First-principles data

crystal	system	theory	remark	result
wurtzite ZnS, 180° domain wall, (314̄0) wall plane	IDB*-type boundary kinked every 3½ cells, advancing by displacement of its kinks, biaxially strained by -2% in the plane normal to the polar axis	HSE06 on r²SCAN+rVV10 geometries	not checked against measurements	wall energy 179.6 mJ/m²; barrier for the whole wall to move one step 70.3 mJ/m²
wurtzite Al₀.₂₅₀In₀.₇₅₀N, 180° domain wall, (112̄0) wall plane	armchair 180° wall, one random site decoration, 240 sites	HSE06 on r²SCAN+rVV10 geometries	not checked against measurements	wall energy 256 mJ/m²; mean barrier for the wall to move one step, held flat 275 mJ/m²
wurtzite Al₀.₉₁₇In₀.₀₈₃N, 180° domain wall, (112̄0) wall plane	armchair 180° wall, one random site decoration, 240 sites	LDA on r²SCAN+rVV10 geometries	not checked against measurements	wall energy 300 mJ/m²; mean barrier for the wall to move one step, held flat 303 mJ/m²
(100) 180° DW in polar Pca21-phase HfO₂	tetragonal mode not reversed, polar layers unshifted, strain ⊥ P: +3% along a, 0% along b	DFT-PBEsol	not checked against measurements	wall energy 230.8 mJ/m²; barrier for the whole wall to move one step (with oxygen staying in its cation tetrahedron) 127.0 mJ/m²; change in polarization across the wall (with oxygen staying in its cation tetrahedron) 95.0 μC/cm²